According to r2SCAN+rVV10, a Ca₄P₂O(001)/Na₃Sb(0001) stack has a work of interfacial separation of 0.75 J/m2, a minimum atom–atom distance between film and substrate of 2.73 angstrom and an interface dipole Δ of 0.66 eV.
According to r2SCAN+rVV10, a TaSi₂(0001)/MoSe₂(0001) stack (remark: this method failed a lab check: work of separation) has a work of interfacial separation of 0.75 J/m2.
According to r2SCAN+rVV10, a NbTe₂(101̄)/CaCd₂Sb₂(101̄1) stack (remark: this method failed a lab check: work of separation) has a work of interfacial separation of 0.31 J/m2.
At the r2SCAN+rVV10 level, a Co₂Si(101)/InSe(0001) (P6̄m2) stack (remark: this method failed a lab check: work of separation) shows a work of interfacial separation of 1.03 J/m2.